DFT results

compound  space group  system  theory  remark  ⁸⁹Y Fermi contact coupling a_iso [MHz]  Y-89 axial HFCC b (A∥ = a_iso + 2b) [MHz]
cubic Y2O3  Ia-3  Ca-Ge pair (CaY–GeY), charge +1, spin 1/2, on the Y site with 6 O at a mean 2.28 Å and the Y site with 6 O at a mean 2.28 Å, about C1 symmetry, nucleus: Y with 6 O at 2.24 to 2.36 Å, 4.95 Å from the atom with the most spin  HSE06  the isotropic part lacks core polarization  -0.85  -0.57
ZrHfO4  Pc  Sc-Y pair (ScHf–YZr), polar orthorhombic phase, Hf and Zr in alternate (001) planes, charge -1, spin 1/2, about C1 symmetry, nucleus: Y with 8 O at 2.15 to 3.07 Å, part of the defect, 2.37 Å from the atom with the most spin  r2SCAN on HSE06 geometries  this charge is never the stable one; the isotropic part lacks core polarization  1.80  -0.55
monoclinic HfO2  P21/c  C-Y pair (CO–YHf), charge +2, spin 1/2, on the O site with 3 Hf at a mean 2.08 Å, about C1 symmetry, nucleus: Y with 6 O at 2.14 to 2.29 Å and 1 C at 2.66 Å, part of the defect, 2.66 Å from the atom with the most spin  r2SCAN on HSE06 geometries  the isotropic part lacks core polarization  1.96  -0.25